Calculated properties

Q: What does r2SCAN + transition-state theory with a kT/h prefactor give for an O vacancy near the interface of SiO2-on-Si(001) (structure model 2) (5.0 Å into the amorphous SiO2 from interface 1, total charge +1, reaction: Si-H-Si → Si-Si + H on a nearby anion) (remark: one path at one site in one model; not checked against measurements)?
A: The log10(kf/s⁻¹) with zero-point energy correction at 125 °C is -17.2 and the log10(kf/s⁻¹) with zero-point energy correction at 400 °C is -4.7.

Q: What does LC-ωPBE + transition-state theory with a kT/h prefactor give for a Ge dangling bond back-bonded to three Ge atoms near the Al2O3/Ge(001) interface (0.6 Å into the Ge from interface 2, the lower (001) face of Ge against Al2O3, total charge 0, reaction: Ge• + H2 → Ge-H + H) (remark: one path at one site in one model; the released atom ends up bonded, not free; an end point may not be fully relaxed; not checked against measurements)?
A: The log10(kf/s⁻¹) with zero-point energy correction at 125 °C is -1.0 and the log10(kf/s⁻¹) with zero-point energy correction at 400 °C is 4.9.

Q: What does r2SCAN + transition-state theory with a kT/h prefactor give for near-interface oxygen vacancy in a-SiO2/a-InGaZnO4, structural model 2 (0.5 Å into the amorphous SiO2 from interface 2, total charge +1, reaction: H in the O vacancy → the vacancy + H on a nearby anion) (remark: one path at one site in one model; not checked against measurements)?
A: The log10(kf/s⁻¹) with zero-point energy correction at 125 °C is -21.2 and the log10(kf/s⁻¹) with zero-point energy correction at 400 °C is -7.0.

Task: estimate the HSE06 + transition-state theory with a kT/h prefactor result for an O vacancy near the interface of HfO2/SiO2 on Si(110) (0.3 Å into the amorphous SiO2 from interface 1, the upper (110) face of Si against SiO2, total charge 0, reaction: Si-Si + H2 → Si-H + H-Si) (remark: one path at one site in one model; not checked against measurements).
Answer: log10(kf/s⁻¹) with zero-point energy correction at 125 °C -1.6, log10(kf/s⁻¹) with zero-point energy correction at 400 °C 4.6, decadic logarithm of the ZPVE-corrected rate constant of the reverse reaction in s⁻¹ at 125 °C -16.2 and decadic logarithm of the ZPVE-corrected rate constant of the reverse reaction in s⁻¹ at 400 °C -4.1

Task: estimate the HSE06 + transition-state theory with a kT/h prefactor result for a Ga DB backed by three As atoms near the GaAs(110)/HfO2 interface (1.0 Å into the GaAs from interface 2, the lower (110) face of GaAs against HfO2, total charge +1, reaction: Ga-H + H in a bond of the channel → bare Ga + H2) (remark: one path at one site in one model; the bonds that change differ from those named; not checked against measurements).
Answer: log10(kf/s⁻¹) with zero-point energy correction at 125 °C 0.7, log10(kf/s⁻¹) with zero-point energy correction at 400 °C 5.9, decadic logarithm of the ZPVE-corrected rate constant of the reverse reaction in s⁻¹ at 125 °C 4.7 and decadic logarithm of the ZPVE-corrected rate constant of the reverse reaction in s⁻¹ at 400 °C 8.3

Task: estimate the HISS + transition-state theory with a kT/h prefactor result for a near-interface N dangling bond back-bonded to three Ga atoms in Al2O3/GaN(0001) (1.1 Å into the GaN from interface 2, the N face, (000-1), of GaN against Al2O3, total charge 0, reaction: among the atoms of N• + H2, a step that breaks N-H and forms N-H) (remark: one path at one site in one model; a more direct path may be much lower; the dangling bond's spin starts on another atom; not checked against measurements).
Answer: log10(kf/s⁻¹) with zero-point energy correction at 125 °C 5.8, log10(kf/s⁻¹) with zero-point energy correction at 400 °C 9.0, decadic logarithm of the ZPVE-corrected rate constant of the reverse reaction in s⁻¹ at 125 °C 5.8 and decadic logarithm of the ZPVE-corrected rate constant of the reverse reaction in s⁻¹ at 400 °C 9.0

Task: estimate the r2SCAN + transition-state theory with a kT/h prefactor result for regular zinc-oxygen bond near the interface of amorphous HfO2 on amorphous InGaZn4O7 (1.9 Å into the amorphous InGaZn4O7 from interface 2, total charge 0, reaction: Zn-O + H2O → Zn-OH + H-O) (remark: one path at one site in one model; not checked against measurements).
Answer: log10(kf/s⁻¹) with zero-point energy correction at 125 °C 2.5, log10(kf/s⁻¹) with zero-point energy correction at 400 °C 7.0, decadic logarithm of the ZPVE-corrected rate constant of the reverse reaction in s⁻¹ at 125 °C 8.3 and decadic logarithm of the ZPVE-corrected rate constant of the reverse reaction in s⁻¹ at 400 °C 10.4

Q: What does RPBE + transition-state theory with a kT/h prefactor give for N_2O≡Si dangling bond near the Si(001)/Si2N2O interface (3.5 Å into the amorphous Si2N2O from interface 1, total charge 0, reaction: Si• + HF → Si-F + H) (remark: one path at one site in one model; the released atom ends up bonded, not free; an end point may not be fully relaxed; not checked against measurements)?
A: The log10(kf/s⁻¹) with zero-point energy correction at 125 °C is 3.9, the log10(kf/s⁻¹) with zero-point energy correction at 400 °C is 7.8, the decadic logarithm of the ZPVE-corrected rate constant of the reverse reaction in s⁻¹ at 125 °C is -4.8 and the decadic logarithm of the ZPVE-corrected rate constant of the reverse reaction in s⁻¹ at 400 °C is 2.6.

Task: estimate the r2SCAN + transition-state theory with a kT/h prefactor result for a dangling bond on a Si atom back-bonded to three Si, near the interface between SiO2 and Si-strained Si0.75Ge0.25(001) (0.8 Å into the Si0.75Ge0.25 from interface 2, total charge 0, reaction: Si-F + H2O → Si-OH + HF) (remark: one path at one site in one model; may include a change elsewhere in the stack; not checked against measurements).
Answer: log10(kf/s⁻¹) with zero-point energy correction at 125 °C 4.4, log10(kf/s⁻¹) with zero-point energy correction at 400 °C 8.1, decadic logarithm of the ZPVE-corrected rate constant of the reverse reaction in s⁻¹ at 125 °C 7.9 and decadic logarithm of the ZPVE-corrected rate constant of the reverse reaction in s⁻¹ at 400 °C 10.2

Task: estimate the HISS + transition-state theory with a kT/h prefactor result for oxygen vacancy near the Si4O5N2/Si(001) interface (0.3 Å into the amorphous Si4O5N2 from interface 1, total charge 0, reaction: Si-Si + HCl → Si-Cl + H-Si) (remark: one path at one site in one model; not checked against measurements).
Answer: log10(kf/s⁻¹) with zero-point energy correction at 125 °C -9.5, log10(kf/s⁻¹) with zero-point energy correction at 400 °C -0.1, decadic logarithm of the ZPVE-corrected rate constant of the reverse reaction in s⁻¹ at 125 °C -10.3 and decadic logarithm of the ZPVE-corrected rate constant of the reverse reaction in s⁻¹ at 400 °C -0.6

Task: estimate the RPBE + transition-state theory with a kT/h prefactor result for an As DB [one Al, one Ga, one In back-bonded] near the Al2O3/As-terminated In0.5Ga0.5As(001) interface (1.1 Å into the In0.5Ga0.5As from interface 1, the upper As-terminated (001) face of In0.5Ga0.5As against Al2O3, total charge 0, reaction: As-H → bare As + H in a nearby bond) (remark: one path at one site in one model; the bonds that change differ from those named; not checked against measurements).
Answer: log10(kf/s⁻¹) with zero-point energy correction at 125 °C 0.6, log10(kf/s⁻¹) with zero-point energy correction at 400 °C 5.9, decadic logarithm of the ZPVE-corrected rate constant of the reverse reaction in s⁻¹ at 125 °C 10.1 and decadic logarithm of the ZPVE-corrected rate constant of the reverse reaction in s⁻¹ at 400 °C 11.5

Task: estimate the r2SCAN+rVV10 + transition-state theory with a kT/h prefactor result for regular silicon-oxygen bond near the interface of amorphous HfO2 on amorphous SiO2 (1.3 Å into the amorphous SiO2 from interface 1, total charge 0, reaction: Si-O + H2 → Si-H + H-O) (remark: one path at one site in one model; not checked against measurements).
Answer: log10(kf/s⁻¹) with zero-point energy correction at 125 °C -38.0 and log10(kf/s⁻¹) with zero-point energy correction at 400 °C -17.0